Calculations on trigonal HfSnS<sub>4</sub> in P3m1 (uniaxially strained by +4.5% along [1-100], zero transverse strain) with r2SCAN+D3(BJ) yield a ΔE vs. the undeformed cell of 19.05 meV atom⁻¹ and an applied uniaxial stress (σ > 0 for tension) of 5.690 GPa.
Calculations on Ca4La4IrRu in I4/mmm (-0.5% biaxial strain in the (001) plane) with PET-OMat-S (machine-learned potential) yield a ΔE vs. the undeformed cell of 0.527 meV atom⁻¹ and a ⟨σ<sub>∥</sub>⟩ (tension positive) of -0.447 GPa.
Calculations on A15 Nb<sub>3</sub>Si (uniaxial strain ∥ [110]: +1%) with PET-MAD-S 1.6 (machine-learned potential) yield a ΔE vs. the undeformed cell of 0.887 meV atom⁻¹ and an applied uniaxial stress (σ > 0 for tension) of 1.681 GPa.
Calculations on rhombohedral Cs<sub>3</sub>K<sub>2</sub>AgSb<sub>2</sub> in R-3m (ε<sub>biax</sub> = -4.5% in the (0001) plane) with DFT-LDA yield a ΔE vs. the undeformed cell of 25.51 meV atom⁻¹ and a ⟨σ<sub>∥</sub>⟩ (tension positive) of -2.595 GPa.
Calculations on rhombohedral Hg<sub>2</sub>Zn<sub>3</sub>Se<sub>4</sub>Te in R3m (ε<sub>biax</sub> = +0.5% in the (0001) plane) with r²SCAN yield a ΔE vs. the undeformed cell of 0.397 meV atom⁻¹ and a ⟨σ<sub>∥</sub>⟩ (tension positive) of 0.476 GPa.
With r²SCAN, we obtain for hexagonal La<sub>2</sub>O<sub>3</sub> in P-3m1 (ε<sub>biax</sub> = +2.4% in the (10-10) plane) a ΔE vs. the undeformed cell of 6.143 meV atom⁻¹ and a ⟨σ<sub>∥</sub>⟩ (tension positive) of 2.602 GPa.
With rev-vdW-DF2, we obtain for monoclinic Pt<sub>2</sub>AgAu in P2/m (ε<sub>biax</sub> = +2% in the (001) plane) (remark: doubtful) a ΔE vs. the undeformed cell of 11.97 meV atom⁻¹.
With PET-OMAD-S (machine-learned potential), we obtain for tetragonal Ta<sub>2</sub>Pd in P4/nmm (+1.5% shear deformation between [001] and [100]) a ΔE vs. the undeformed cell of 0.975 meV atom⁻¹ and a τ<sub>shear</sub> of 1.224 GPa.
Calculations on antiperovskite Sr3SnO in Pm-3m (+1.6% uniaxial strain along [001], other dimensions held) with optPBE-vdW yield a ΔE vs. the undeformed cell of 1.710 meV atom⁻¹ and an applied uniaxial stress (σ > 0 for tension) of 1.338 GPa.
Calculations on monoclinic ordered Sc<sub>0.5</sub>Ga<sub>0.5</sub>N in Cm (uniaxial strain ∥ [010]: -1%) with r²SCAN yield a ΔE vs. the undeformed cell of 0.778 meV atom⁻¹ and an applied uniaxial stress (σ > 0 for tension) of -2.043 GPa.
Calculations on YVO4 in I41/amd (-4.5% biaxial strain in the (001) plane) with GGA-PBEsol yield a ΔE vs. the undeformed cell of 47.69 meV atom⁻¹ and a ⟨σ<sub>∥</sub>⟩ (tension positive) of -13.92 GPa.
With r²SCAN, we obtain for K4IBrCl2F4 in Amm2 (-1.5% biaxial strain in the (001) plane) a ΔE vs. the undeformed cell of 1.157 meV atom⁻¹ and a ⟨σ<sub>∥</sub>⟩ (tension positive) of -0.477 GPa.
With r2SCAN+rVV10, we obtain for Cu2SiS3 in Cmc21 (+2% uniaxial strain along [100]) a ΔE vs. the undeformed cell of 2.291 meV atom⁻¹ and an applied uniaxial stress (σ > 0 for tension) of 2.147 GPa.
Calculations on zinc-blende HgSe in F-43m (ε<sub>biax</sub> = -2% in the (110) plane) with r²SCAN yield a ΔE vs. the undeformed cell of 5.201 meV atom⁻¹ and a ⟨σ<sub>∥</sub>⟩ (tension positive) of -1.412 GPa.
With GGA-PBEsol, we obtain for cubic KNa<sub>2</sub>Sb in Fm-3m (ε<sub>biax</sub> = +1.6% in the (001) plane) a ΔE vs. the undeformed cell of 1.291 meV atom⁻¹ and a ⟨σ<sub>∥</sub>⟩ (tension positive) of 0.534 GPa.
Calculations on cubic AlB<sub>3</sub>N<sub>4</sub> in P-43m (uniaxial strain ∥ [110]: -1%) with r²SCAN yield a ΔE vs. the undeformed cell of 1.494 meV atom⁻¹ and an applied uniaxial stress (σ > 0 for tension) of -6.459 GPa.
Calculations on RhPt5 in Cmmm (+1.5% biaxial strain in the (010) plane) with MACE-MPA-0 (machine-learned potential) yield a ΔE vs. the undeformed cell of 4.087 meV atom⁻¹ and a ⟨σ<sub>∥</sub>⟩ (tension positive) of 2.683 GPa.
With modified Tersoff (force field), we obtain for BC8 Si (+1% biaxial strain parallel to (111), zero out-of-plane strain) a ΔE vs. the undeformed cell of 2.321 meV atom⁻¹ and a ⟨σ<sub>∥</sub>⟩ (tension positive) of 2.018 GPa.
Calculations on tetragonal MgCdPt<sub>2</sub>In<sub>2</sub> in P-4m2 (+2% biaxial strain parallel to (001), zero out-of-plane strain) with PET-OMAD-S (machine-learned potential) yield a ΔE vs. the undeformed cell of 9.746 meV atom⁻¹ and a ⟨σ<sub>∥</sub>⟩ (tension positive) of 3.557 GPa.
Calculations on Co2PtPdSi2 in P4mm (+1.5% uniaxial strain along [110]) with PET-OMat-S (machine-learned potential) yield a ΔE vs. the undeformed cell of 1.728 meV atom⁻¹ and an applied uniaxial stress (σ > 0 for tension) of 2.858 GPa.
Calculations on monoclinic Ag<sub>2</sub>CdSnS<sub>4</sub> in Pm (uniaxial strain ∥ [100]: +1.5%) with r2SCAN+rVV10 yield a ΔE vs. the undeformed cell of 0.879 meV atom⁻¹ and an applied uniaxial stress (σ > 0 for tension) of 0.779 GPa.
Calculations on cubic Cs<sub>3</sub>TeO<sub>4</sub>F in P-43m (ε<sub>biax</sub> = +3% in the (111) plane) with r2SCAN+D4 yield a ΔE vs. the undeformed cell of 5.771 meV atom⁻¹ and a ⟨σ<sub>∥</sub>⟩ (tension positive) of 1.118 GPa.
With GGA-PBEsol, we obtain for cubic double perovskite Sr<sub>2</sub>AlTaO<sub>6</sub> (ε<sub>biax</sub> = +2% in the (110) plane) a ΔE vs. the undeformed cell of 10.55 meV atom⁻¹ and a ⟨σ<sub>∥</sub>⟩ (tension positive) of 6.965 GPa.
With r²SCAN, we obtain for tetragonal CaAl<sub>2</sub>Te<sub>4</sub> in P4/nbm (ε<sub>biax</sub> = +0.5% in the (001) plane) a ΔE vs. the undeformed cell of 0.282 meV atom⁻¹ and a ⟨σ<sub>∥</sub>⟩ (tension positive) of 0.279 GPa.
Calculations on γ-GaSe in R3m (uniaxial strain ∥ [1-100]: +2%) with rVV10 yield a ΔE vs. the undeformed cell of 2.381 meV atom⁻¹ and an applied uniaxial stress (σ > 0 for tension) of 1.482 GPa.
With MACE-MPA-0 (machine-learned potential), we obtain for trigonal CoPdAg<sub>2</sub>In in P3m1 (ε<sub>biax</sub> = +2.4% in the (0001) plane) a ΔE vs. the undeformed cell of 9.815 meV atom⁻¹ and a ⟨σ<sub>∥</sub>⟩ (tension positive) of 3.478 GPa.
With Hartree-Fock+SOC, we obtain for rhombohedral SrPb<sub>3</sub>S<sub>4</sub> in R-3m (uniaxial strain ∥ [1-100]: +1%) a ΔE vs. the undeformed cell of 0.626 meV atom⁻¹ and an applied uniaxial stress (σ > 0 for tension) of 0.695 GPa.
With DFT-LDA, we obtain for orthorhombic Cs<sub>2</sub>GeP<sub>2</sub> in Ibam (ε<sub>biax</sub> = -3.6% in the (100) plane) a ΔE vs. the undeformed cell of 16.59 meV atom⁻¹ and a ⟨σ<sub>∥</sub>⟩ (tension positive) of -2.348 GPa.
Calculations on 3R-WSe<sub>2</sub> in R3m (ε<sub>biax</sub> = +1% in the (0001) plane) with PET-OMAD-S+D3(BJ) (machine-learned potential) yield a ΔE vs. the undeformed cell of 2.865 meV atom⁻¹ and a ⟨σ<sub>∥</sub>⟩ (tension positive) of 2.455 GPa.
Calculations on TiO<sub>2</sub>(B) (+1.5% shear deformation between [001] and [010]) with r²SCAN yield a ΔE vs. the undeformed cell of 0.531 meV atom⁻¹ and a τ<sub>shear</sub> of 0.954 GPa.
With r2SCAN+D3(BJ), we obtain for orthorhombic P in Amm2 (ε<sub>biax</sub> = +2% in the (001) plane) a ΔE vs. the undeformed cell of 5.909 meV atom⁻¹ and a ⟨σ<sub>∥</sub>⟩ (tension positive) of 2.229 GPa.
Calculations on SrCu2O2 in I41/amd (-0.8% uniaxial strain along [110]) with GGA-PBEsol yield a ΔE vs. the undeformed cell of 0.171 meV atom⁻¹ and an applied uniaxial stress (σ > 0 for tension) of -0.482 GPa.